KCoO2 (P4/nmm), +1% biaxial strain in the (001) plane by GGA-PBEsol (remark: not the ground state) => frequency of the lowest Γ-point optical mode (negative values denote imaginary frequencies) 96.14 cm^-1
Cl1 F6 K1 (R-3, No. 148), ε_[11-20] = +1.5%, uniaxial by GGA-PBEsol => frequency of the lowest Γ-point optical mode (negative values denote imaginary frequencies) 35.99 cm^-1, average high-frequency dielectric constant 2.435, n<sub>∞</sub> (orientational average) 1.560
antiperovskite Ti<sub>3</sub>InN, +4.5% axial strain along [001] at fixed cross-section by GGA-PBEsol => frequency of the lowest Γ-point optical mode (negative values denote imaginary frequencies) 160.6 cm^-1
Zr<sub>3</sub>PtCu<sub>2</sub>Zn<sub>3</sub> intermetallic (P-62m, No. 189) by r²SCAN (remark: doubtful: it relaxed to a cell whose proportions differ from the given one's by over 8%) => frequency of the lowest Γ-point optical mode (negative values denote imaginary frequencies) 98.22 cm^-1
6H-SiC, under 5 GPa pressure by r²SCAN => frequency of the lowest Γ-point optical mode (negative values denote imaginary frequencies) 147.8 cm^-1, direction-averaged lattice contribution to the thermal conductivity at 300 K 406.6 W/(m K), κ<sub>lat</sub> ⊥ c at 300 K 460.1 W/(m K), lattice contribution to the c-axis thermal conductivity at 300 K 299.6 W/(m K), mean κ<sub>lat</sub> of the monoisotopic crystal at T = 300 K 465.1 W/(m K); vs measured: SiC (6H, P63mc): thermal conductivity = 4.9 W/(cm K) (single crystal, in the basal plane, 300 K, n-type, N impurity 1e17 per cm3, longitudinal heat flow); SiC (6H, P63mc) at ambient pressure: thermal conductivity = 4.9 W/(cm K), or 490 W/(m K) (298 K), thermal conductivity = 273 W/(m K) (single crystal, along c, 300 K, semi-insulating)
Pb1 S1 Se1 Sn1 (P2/m, No. 10), ε_[100] = -1.5%, uniaxial by GGA-PBEsol => frequency of the lowest Γ-point optical mode (negative values denote imaginary frequencies) -45.74 cm^-1
magnesium cadmium selenide MgCdSe<sub>2</sub> (P-4m2, No. 115), biaxially strained by +1.5% in the (100) plane, cell otherwise fixed by GGA-PBEsol => frequency of the lowest Γ-point optical mode (negative values denote imaginary frequencies) 41.47 cm^-1
MgRuIrGa intermetallic (F-43m, No. 216) by GGA-PBEsol => frequency of the lowest Γ-point optical mode (negative values denote imaginary frequencies) 131.4 cm^-1, electron-phonon coupling constant λ 0.476, electronic mean free path at T = 300 K 5.348 nm
V2Pd8NiRu (C2/m), +2.4% uniaxial strain along [010], other dimensions held by PET-OMat-S (machine-learned potential) => frequency of the lowest Γ-point optical mode (negative values denote imaginary frequencies) -73.97 cm^-1
Ge1 In2 O6 Zn1 (P-3m1, No. 164) by rVV10 => frequency of the lowest Γ-point optical mode (negative values denote imaginary frequencies) 14.57 cm^-1
V<sub>2</sub>MoCu intermetallic (P4/mmm, No. 123) by GGA-PBEsol => frequency of the lowest Γ-point optical mode (negative values denote imaginary frequencies) 157.4 cm^-1
Mg2YSi2 (P4/mmm), +1.6% biaxial strain in the (001) plane, other dimensions held by HSEsol => frequency of the lowest Γ-point optical mode (negative values denote imaginary frequencies) 139.1 cm^-1
ZrTiSnS6 (P3m1) by rVV10 => frequency of the lowest Γ-point optical mode (negative values denote imaginary frequencies) -61.12 cm^-1
Ni<sub>7</sub>Zn intermetallic (Fm-3m, No. 225) by MACE-MPA-0 (machine-learned potential) => frequency of the lowest Γ-point optical mode (negative values denote imaginary frequencies) 123.5 cm^-1
cobalt aluminum silicide Co<sub>5</sub>Al<sub>4</sub>Si (P4/mmm, No. 123) by GGA-PBEsol => frequency of the lowest Γ-point optical mode (negative values denote imaginary frequencies) 105.8 cm^-1
tetradymite-type Bi<sub>2</sub>Se<sub>2</sub>Te, under 3 GPa pressure by r²SCAN+D3(BJ) => frequency of the lowest Γ-point optical mode (negative values denote imaginary frequencies) 47.71 cm^-1, direction-averaged lattice contribution to the thermal conductivity at 300 K 2.769 W/(m K), κ<sub>lat</sub> ⊥ c at 300 K 3.078 W/(m K), lattice contribution to the c-axis thermal conductivity at 300 K 2.150 W/(m K), mean κ<sub>lat</sub> of the monoisotopic crystal at T = 300 K 2.788 W/(m K); vs measured: Bi2Se2Te (R-3m): thermal conductivity = 1.45 W/(m K) (n-type), thermal conductivity = 1.45 W/(m K) (total, n-type), thermal conductivity = 1.45 W/(m K) (n-type, conductivity 8.3e4 S/m)